{"formula": "CH3O on Ru(10-15)", "case": "lateral cell area: 1.35 nm²", "xc": "optB88-vdW//rev-vdW-DF2", "remark": "a forced packing, past saturation", "integral formation energy per adsorbate at 11.8 nm⁻² coverage, vs. CH4(g), H2O(g) and H2(g) [eV]": 0.93}
{"formula": "adlayer of MoCp on Si-terminated hexagonal MoSi2(10-11)", "case": "lateral cell area: 1.78 nm²", "xc": "optB88-vdW//rev-vdW-DF2", "remark": "not checked against measurements; the surface itself rearranges", "mean formation energy per adsorbate at 3.4 per nm², against Mo(s), CH4(g) and H2(g) [eV]": 4.44, "mean formation energy per adsorbate at 4.5 per nm², against Mo(s), CH4(g) and H2(g) [eV]": 5.11}
{"formula": "an adlayer of atomic Al on Ir(111)", "case": "1.03 nm² cell", "xc": "rev-vdW-DF2", "remark": "not checked against measurements", "ΔE_f per adsorbate at 13.6 nm^-2 vs. Al(s), mean [eV]": -1.11, "ΔE_f per adsorbate at 15.5 nm^-2 vs. Al(s), mean [eV]": -0.99}
{"formula": "atomic C adlayer on Si-terminated NiSi2(111)", "case": "lateral cell area: 1.15 nm²", "xc": "RPBE//rev-vdW-DF2", "remark": "not checked against measurements", "average formation energy per adsorbate at a coverage of 0.9 nm⁻², relative to gas-phase CH4 and H2 [eV]": 3.34}
{"formula": "NH2 overlayer on θ-CuAl2(001) with Al termination", "case": "lateral cell area: 1.46 nm²", "xc": "rev-vdW-DF2", "remark": "not checked against measurements; the surface itself rearranges", "average formation energy per adsorbate at a coverage of 8.2 nm⁻², relative to gas-phase NH3 and H2 [eV]": -0.92, "average formation energy per adsorbate at a coverage of 10.9 nm⁻², relative to gas-phase NH3 and H2 [eV]": -0.85}
{"formula": "layer of adsorbed CH3C(NCH3)2 on the Co/Si-terminated CoSi2(110) slab", "case": "1.21 nm² cell, Me-amd: N,N'-dimethylacetamidinate", "xc": "r²SCAN+rVV10//rev-vdW-DF2", "remark": "not checked against measurements", "integral formation energy per adsorbate at 0.8 nm⁻² coverage, vs. CH4(g), NH3(g) and H2(g) [eV]": 3.09, "integral formation energy per adsorbate at 1.6 nm⁻² coverage, vs. CH4(g), NH3(g) and H2(g) [eV]": 3.14, "integral formation energy per adsorbate at 2.5 nm⁻² coverage, vs. CH4(g), NH3(g) and H2(g) [eV]": 3.25, "integral formation energy per adsorbate at 3.3 nm⁻² coverage, vs. CH4(g), NH3(g) and H2(g) [eV]": 3.44}
{"formula": "NH2 on Rh(111)", "case": "lateral cell area: 1.01 nm²", "xc": "RPBE//rev-vdW-DF2", "average formation energy per adsorbate at a coverage of 1.0 nm⁻², relative to gas-phase NH3 and H2 [eV]": 0.08, "average formation energy per adsorbate at a coverage of 4.0 nm⁻², relative to gas-phase NH3 and H2 [eV]": 0.16, "average formation energy per adsorbate at a coverage of 6.0 nm⁻², relative to gas-phase NH3 and H2 [eV]": 0.24, "average formation energy per adsorbate at a coverage of 7.9 nm⁻², relative to gas-phase NH3 and H2 [eV]": 0.30, "average formation energy per adsorbate at a coverage of 11.9 nm⁻², relative to gas-phase NH3 and H2 [eV]": 0.71}
{"formula": "CH3O on Mo(321)", "case": "lateral cell area: 1.11 nm²", "xc": "RPBE//rev-vdW-DF2", "integral formation energy per adsorbate at 0.9 nm⁻² coverage, vs. CH4(g), H2O(g) and H2(g) [eV]": -0.18, "integral formation energy per adsorbate at 3.6 nm⁻² coverage, vs. CH4(g), H2O(g) and H2(g) [eV]": -0.12, "integral formation energy per adsorbate at 5.4 nm⁻² coverage, vs. CH4(g), H2O(g) and H2(g) [eV]": -0.01, "integral formation energy per adsorbate at 8.1 nm⁻² coverage, vs. CH4(g), H2O(g) and H2(g) [eV]": 0.35, "integral formation energy per adsorbate at 9.0 nm⁻² coverage, vs. CH4(g), H2O(g) and H2(g) [eV]": 0.51, "integral formation energy per adsorbate at 10.8 nm⁻² coverage, vs. CH4(g), H2O(g) and H2(g) [eV]": 0.87}